Q: What does r2SCAN+rVV10 give for HfO2:(Y,Ta) in the polar Pca2₁ phase, on 6.25% and 6.25% of cation sites respectively ((001) film, biaxial strain ε = +2%, one Hf28Y2Ta2O64 quasirandom cell, lowest-lying unconstrained +P to −P path found, 32 f.u.)?
A: The volume per cation site (at the transition state) is 34.53 Å³ and the calculated band gap (at the transition state) is 4.34 eV.

Task: estimate the r2SCAN+rVV10 result for polar orthorhombic (Pca21) ZrO2 with Ce on 12.5% of the cation sites ((001) film at 0% biaxial strain, one quasi-random Zr28Ce4O64 cell, uniform polarization reversal with oxygen crossing the cation planes, through Pbcm).
Answer: volume per cation site (at the transition state) 34.02 Å³ and calculated band gap (at the transition state) 2.27 eV

Task: estimate the r2SCAN+rVV10 result for wurtzite-structure GaN containing 8.33 at.% magnesium and 8.33 at.% hafnium relative to total cations (film orientation (0001), biaxial strain -2%, one Ga40Mg4Hf4N48 SQS, switching path: uniform, via layered hexagonal).
Answer: volume per cation site (at the transition state) 22.49 Å³, c/a ratio (at the transition state) 1.640 and calculated band gap (at the transition state) 2.19 eV

Task: estimate the r2SCAN+rVV10 result for layered hexagonal Al0.67Sc0.33N alloyed with Ca and Hf (4.17% and 4.17% of the cation sublattice, respectively), flat layers imposed (zero pressure, one Al28Sc16Hf2Ca2N48 SQS).
Answer: volume per cation site 22.71 Å³ and c/a ratio 1.244

Task: estimate the r2SCAN+rVV10 result for layered hexagonal AlN alloyed with Ca and Si (16.7% and 16.7% of the cation sublattice, respectively), flat layers imposed (wz (0001) in-plane lattice, ε∥ = -1%, 1 SQS, Al32Ca8Si8N48).
Answer: volume per cation site 21.51 Å³, c/a ratio 1.591 and mean in-plane stress (positive if tensile) -19.9 GPa

Q: What does r2SCAN+rVV10 give for layered hexagonal GaN alloyed with Sr and Hf (12.5% and 12.5% of the cation sublattice, respectively), flat layers imposed (zero pressure, one Ga36Sr6Hf6N48 SQS)?
A: The volume per cation site is 24.93 Å³ and the c/a ratio is 1.372.

Task: estimate the r2SCAN+rVV10 result for wurtzite GaN with In on 8.33% of the cation sites ((0001) film at 0% biaxial strain, one quasi-random Ga44In4N48 cell, lowest unconstrained path found for polarization reversal in 48 formula units).
Answer: volume per cation site (at the transition state) 23.69 Å³, c/a ratio (at the transition state) 1.659 and calculated band gap (at the transition state) 1.94 eV

Q: What does r2SCAN+rVV10 give for polar orthorhombic (Pca21) ZrO2 with Lu on 6.25% of the cation sites and compensating vacancies on 1.56% of the O sites ((001) film at -2% biaxial strain, one quasi-random Zr30Lu2O63 cell, uniform polarization reversal with the polar and spacer layers swapping roles)?
A: The volume per cation site (at the transition state) is 33.21 Å³ and the calculated band gap (at the transition state) is 4.02 eV.

Task: estimate the r2SCAN+rVV10 result for wurtzite-structure AlN containing 8.33 at.% magnesium and 8.33 at.% titanium relative to total cations (film orientation (0001), biaxial strain -1%, one Al40Mg4Ti4N48 SQS, switching path: uniform, via layered hexagonal).
Answer: volume per cation site (at the transition state) 18.73 Å³, c/a ratio (at the transition state) 1.430 and calculated band gap (at the transition state) 1.35 eV

Task: estimate the r2SCAN+rVV10 result for the wurtzite polymorph of ZnO with Se substituting for 4.17 of every 100 anions (zero stress, Zn48O46Se2 supercell, homogeneous polarization switching via the layered hexagonal phase).
Answer: volume per cation site (at the transition state) 23.23 Å³, c/a ratio (at the transition state) 1.331 and calculated band gap (at the transition state) 1.14 eV

Q: What does r2SCAN+rVV10 give for antipolar Pbca-Hf0.5Zr0.5O2 with 6.25% of the host cations replaced by calcium and 12.5% by tantalum (zero pressure, one Hf13Zr13Ta4Ca2O64 SQS)?
A: The volume per cation site is 33.24 Å³.

Task: estimate the r2SCAN+rVV10 result for polar o-phase ZrO2 (Pca21, No. 29) with anion-site fractions of 1.56% N and 1.56% F (unstressed, Zr32O62NF simulation cell, uniform polarization switching through a tetragonal intermediate structure).
Answer: volume per cation site (at the transition state) 34.01 Å³ and calculated band gap (at the transition state) 4.37 eV